{"compound": "CoSi2", "space_group": "Fm-3m", "system": "cleavage through a sheet of C on Si sites in the (111) plane, fluorite-type structure, 2.05 C per nm² or 1 per 4 primitive cells of the plane, neutral cell, cut between atomic planes 1.53 Å apart, with Si outermost on both sides", "method": "r²SCAN+rVV10 on r²SCAN geometries", "remark": "not checked against measurements; r2SCAN probably overstates the clean faces' magnetism", "relaxed ΔW_sep per C atom (bulk-to-surface E_seg, negative if embrittling) [eV]": -0.77, "relative change in relaxed cleavage energy compared with the pristine crystal [%]": -6.6, "Griffith work of fracture after relaxation (both fracture surfaces together) [J/m²]": 3.59}